Computed values

According to r2SCAN, Mg₃Cu₂Tl in P4/mmm has a volume of 18 Å³ per atom.